Simulation summary

We ran LC-ωPBE-D3(BJ)/SMD//B3LYP-D4 on Si–N bond cleavage by aqueous H2PO4⁻ in the silicon nitride cluster model Si(NHSiH3)F2-NHSiH3 (3 further explicit waters, etchant at 1 mol/L, an alternative to the lowest path found, associative path) (remark: this method missed its lab check; ωB97M-V's Si-N barriers are far below those from measured etch rates) and found that its ΔG‡(25 °C, largest rise from reactants or any earlier minimum) is 40.1 kJ mol⁻¹.